Simulation summary

1. AuAl (P21/m), r2SCAN structure, axes b < a < c: r²SCAN + Boltzmann transport with a constant relaxation time (remark: this method missed its lab check on Hall coefficients for a constant mean free path; a component's sign depends on the scattering that is assumed; so anisotropic that a polycrystal's value can lie far from the mean) ordinary weak-field Hall coefficient at 295 K (negative if electron-like) (averaged over directions) 0.039 ×10⁻¹⁰ m³/C
2. amorphous gallium-zinc oxide (1:5 Ga:Zn), O vacancy (charge +1; the missing O was bonded to 1 Ga and 2 Zn; nearest metals Ga at 1.8 Å, Zn at 1.8 Å, Zn at 1.8 Å, Zn at 3.1 Å and Zn at 3.4 Å): LAK on r²SCAN geometries (remark: not checked against measurements; a learned potential made the glass; this form is never the stable one in HSE06) standard deviation of the whole ESR pattern from In, Ga and H hyperfine splittings 41.6 mT, standard deviation of the whole ESR pattern from In, Ga and H hyperfine splittings (without the nucleus that adds most) 4.6 mT, participation ratio of the spin (as a share of a cell of about 150 atoms) 0.077
3. bare TiSi2 (001) substrate (C54 phase), In atom (in C2H6In; bonded to 2 C, and to 2 Si and 2 Ti of the surface) of reacted InMe3 (split into C2H6In (on Si and Ti) and CH3 (on Si)), coverage 0.64 per nm²: r²SCAN+rVV10 (remark: the thin slab distorts; the surface is metastable, as it has a lower form; other products may be lower) height above the adsorbate-free surface's top heavy atom 2.0 Å
4. 4H-SiC, interstitial Ni, 4H polytype, charge +2, spin 1, about C3v symmetry, nucleus: C with 4 Si at 1.91 to 1.95 Å and 1 Ni at 2.26 Å, 2.26 Å from the atom with the most spin, mean of 3 alike: r²SCAN on HSE06 geometries net spin on the atom (in its Voronoi cell) 0.094 electrons